Calculated properties

| crystal | symmetry | method | magnetic moment [Bohr magnetons per atom] |
|---|---|---|---|
| LiBa24Sb6I29 | Cm | HSEsol | 0.0 |